Si, complex of Cr at an interstitial site and substitutional In (Cr_i–In_Si), charge +1, spin 2, about Cs symmetry, nucleus: Cr with 9 Si at 2.52 to 2.85 Å and 1 In at 2.61 Å, part of the defect and with the most spin by PBEsol on HSE06 geometries (remark: transition-metal guests' couplings missed their lab check; the orbital term is left out, and may be large) => Fermi contact hyperfine coupling of ⁵³Cr 14.0 MHz, ⁵³Cr dipolar hyperfine coupling A_dip (A∥ = A_iso + 2A_dip) -2.15 MHz